Computed values

Calculations on Sc6CuTeSe (P-6) with rMS-RPBEl yield a density of states within about 0.4 eV of the Fermi level of 1.039 states/eV per atom.
With r2SCAN+SOC, we obtain for neutral In_i in In3PSb2 (P-3m1) (24-atom supercell) a density of states within about 0.4 eV of the Fermi level of 0.392 states/eV per atom.